Calculations on Bi6Se4S2Te3 in P-1, no. 2 with PET-MAD-S 1.6+D3(BJ) (machine-learned potential) yield a G_VRH of 17.92 GPa, a Young's modulus E in the Hill approximation of 45.71 GPa, a total-energy difference E − E(ordered Cm) of 0.347 meV per atom and a νH of 0.275. Calculations on IrPtAg3Al5 intermetallic in P4mm, no. 99 with MACE-MPA-0 (machine-learned potential) yield a G_VRH of 26.61 GPa, a Young's modulus E in the Hill approximation of 73.50 GPa, a second-order elastic constant C11 of 162.0 GPa, a second-order elastic constant C12 of 77.82 GPa, a second-order elastic constant C13 of 88.55 GPa and a second-order elastic constant C33 of 110.5 GPa. With MACE-MPA-0 (machine-learned potential), we obtain for CaFeSb2O6 in R3, no. 146 a G_VRH of 33.23 GPa, a Young's modulus E in the Hill approximation of 88.30 GPa, a second-order elastic constant C11 of 183.3 GPa, a second-order elastic constant C12 of 105.6 GPa, a second-order elastic constant C13 of 67.77 GPa and a second-order elastic constant C33 of 69.71 GPa. Calculations on TiMoMgC (titanium molybdenum magnesium carbide) in P63mc, no. 186 with PET-OMat-S (machine-learned potential) yield a G_VRH of 63.59 GPa, a Young's modulus E in the Hill approximation of 159.0 GPa, a second-order elastic constant C11 of 228.4 GPa, a second-order elastic constant C12 of 68.69 GPa, a second-order elastic constant C13 of 50.74 GPa and a second-order elastic constant C33 of 171.3 GPa. Calculations on Y4SnWS2 (yttrium tin tungsten sulfide) in P2/m, no. 10 with PET-OMAD-S (machine-learned potential) yield a G_VRH of 30.01 GPa, a Young's modulus E in the Hill approximation of 80.30 GPa, a νH of 0.338, a longitudinal wave velocity of the polycrystalline aggregate of 4.300 km/s, a shear sound speed (polycrystalline) of 2.127 km/s and a Debye temperature (elastic) of 251.4 K. With MACE-MPA-0 (machine-learned potential), we obtain for Hg2Mg3Se4Te in Imm2, no. 44 a G_VRH of 15.17 GPa, a Young's modulus E in the Hill approximation of 40.38 GPa, a νH of 0.331, a longitudinal wave velocity of the polycrystalline aggregate of 3.433 km/s, a shear sound speed (polycrystalline) of 1.727 km/s and a Debye temperature (elastic) of 185.7 K. With PET-OMAD-S (machine-learned potential), we obtain for Cu2SiS2Te in Imm2, no. 44 a G_VRH of 32.07 GPa, a Young's modulus E in the Hill approximation of 84.41 GPa, a νH of 0.316, a longitudinal wave velocity of the polycrystalline aggregate of 4.930 km/s, a shear sound speed (polycrystalline) of 2.558 km/s and a Debye temperature (elastic) of 316.2 K. With MACE-MPA-0 (machine-learned potential), we obtain for CaCuFeP2 in I-4m2 (remark: not the ground state) a G_VRH of 56.68 GPa, a Young's modulus E in the Hill approximation of 136.3 GPa, a second-order elastic constant C11 of 189.8 GPa, a second-order elastic constant C12 of 35.69 GPa, a second-order elastic constant C13 of 47.78 GPa and a second-order elastic constant C33 of 86.18 GPa. Calculations on CuInGaTe4 (copper indium gallium telluride) in P222, no. 16 with SevenNet-0 (machine-learned potential) (remark: doubtful: it relaxed to a cell whose proportions differ from the given one's by over 8%) yield a G_VRH of 8.54 GPa, a Young's modulus E in the Hill approximation of 23.30 GPa, a νH of 0.365, a longitudinal wave velocity of the polycrystalline aggregate of 2.679 km/s, a shear sound speed (polycrystalline) of 1.237 km/s and a Debye temperature (elastic) of 130.3 K. Calculations on MnCoPt6 intermetallic in P4mm, no. 99 with MACE-MPA-0 (machine-learned potential) yield a G_VRH of 88.22 GPa, a Young's modulus E in the Hill approximation of 235.6 GPa, a maximum zone-centre vibrational frequency of the computational cell of 198.0 1/cm, a νH of 0.335, a longitudinal wave velocity of the polycrystalline aggregate of 4.472 km/s and a shear sound speed (polycrystalline) of 2.226 km/s. With DFT-PBEsol, we obtain for LaZnPS in R-3m, no. 166 a G_VRH of 26.71 GPa, a Young's modulus E in the Hill approximation of 70.70 GPa, a second-order elastic constant C11 of 99.02 GPa, a second-order elastic constant C12 of 52.87 GPa, a second-order elastic constant C13 of 50.90 GPa and a second-order elastic constant C33 of 93.61 GPa. Calculations on TiS2 (titanium sulfide) in C2/m, no. 12 with GFN1-xTB (tight binding) yield a G_VRH of 27.73 GPa, a Young's modulus E in the Hill approximation of 72.98 GPa, a νH of 0.316, a longitudinal wave velocity of the polycrystalline aggregate of 5.910 km/s and a shear sound speed (polycrystalline) of 3.067 km/s. With PET-OMAD-S (machine-learned potential), we obtain for Ag2CdSiSeTe3 in P1, no. 1 (P1-type order, 42% pairs of dissimilar atoms) a G_VRH of 14.56 GPa, a Young's modulus E in the Hill approximation of 39.56 GPa, a maximum zone-centre vibrational frequency of the computational cell of 373.0 1/cm, a ΔE relative to the Cm ordered structure (50% unlike pairs) of 2.185 meV per atom, a νH of 0.359 and a longitudinal wave velocity of the polycrystalline aggregate of 3.369 km/s. Calculations on K2Se5 in C2/m with MACE-MPA-0 (machine-learned potential) yield a G_VRH of 6.03 GPa, a Young's modulus E in the Hill approximation of 16.22 GPa, a νH of 0.344, a longitudinal wave velocity of the polycrystalline aggregate of 2.639 km/s, a shear sound speed (polycrystalline) of 1.286 km/s and a Debye temperature (elastic) of 137.3 K. Calculations on Au2Ge3 (gold germanide) in P63/mmc, no. 194 with PET-OMAD-S (machine-learned potential) yield a G_VRH of 10.21 GPa, a Young's modulus E in the Hill approximation of 29.59 GPa, a second-order elastic constant C11 of 114.9 GPa, a second-order elastic constant C12 of 90.47 GPa, a second-order elastic constant C13 of 79.65 GPa and a second-order elastic constant C33 of 136.3 GPa. Calculations on GaAlSe2 (gallium aluminum selenide) in P-6m2, no. 187 with PET-OMAD-S+D3(BJ) (machine-learned potential) yield a G_VRH of 22.92 GPa, a Young's modulus E in the Hill approximation of 57.44 GPa, a second-order elastic constant C11 of 95.09 GPa, a second-order elastic constant C12 of 29.46 GPa, a second-order elastic constant C13 of 14.65 GPa and a second-order elastic constant C33 of 56.69 GPa.